First-principles data

monoclinic (P21/c) ZrO2 with Al on 6.25% of the cation sites and V on 6.25% of the cation sites, stress-free, one quasi-random Zr28Al2V2O64 cell | r2SCAN+rVV10 | mean V bond length: 1.809 Å